At the DFT-PBEsol level, Na₂BrCl [#65] shows an average electronic part of the relative permittivity of 2.181 and a directionally averaged long-wavelength refractive index of 1.477. At the DFT-PBEsol level, SrGe₄Se₂S₃ [#71] (remark: doubtful) shows an average electronic part of the relative permittivity of 24.83 and a directionally averaged long-wavelength refractive index of 4.983. At the DFT-PBEsol level, TaKF₆ [#225] (on the lattice of TlTaF6) shows an average electronic part of the relative permittivity of 1.673, a directionally averaged long-wavelength refractive index of 1.293 and an optical anisotropy Δn (ne − no) of 0.000. According to AK13, Sr₂As₂O₂TeSe₂ [#12] has an average electronic part of the relative permittivity of 11.39 and a directionally averaged long-wavelength refractive index of 3.375. According to DFT-r2SCAN, KRbLaYTe2S2 [P2/m] has an average electronic part of the relative permittivity of 4.956 and a directionally averaged long-wavelength refractive index of 2.226. At the DFT-PBEsol level, LiIBr₂ [#194] (+1% uniaxial strain along [1-100]) (remark: doubtful) shows an average electronic part of the relative permittivity of 5.085 and a directionally averaged long-wavelength refractive index of 2.255. At the AK13 level, CdCuCsTe₂ [#67] shows an average electronic part of the relative permittivity of 4.832 and a directionally averaged long-wavelength refractive index of 2.198. At the DFT-PBEsol level, MgZrIrGa [F-43m] (remark: doubtful) shows an average electronic part of the relative permittivity of 19.87, a Tr(κL)/3 at 300 K of 6.398 W/mK, an isotopically pure lattice thermal conductivity κ_pure at 300 K, averaged over x, y and z of 6.479 W/mK and a directionally averaged long-wavelength refractive index of 4.457. At the DFT (LDA) level, CaMgSe2 [Cmcm] shows an average electronic part of the relative permittivity of 5.877 and a directionally averaged long-wavelength refractive index of 2.424. At the EV93 level, OsCa₂O₆ [#147] (remark: doubtful) shows an average electronic part of the relative permittivity of 7.572 and a directionally averaged long-wavelength refractive index of 2.752. At the r²SCAN+D3(BJ) level, SnLi₂Na₂O₄ [#12] shows an average electronic part of the relative permittivity of 2.953 and a directionally averaged long-wavelength refractive index of 1.718. At the DFT-PBEsol level, Cd₃Be₂STe₄ [#44] (at 8 GPa) (remark: doubtful) shows an average electronic part of the relative permittivity of 8.478 and a directionally averaged long-wavelength refractive index of 2.912.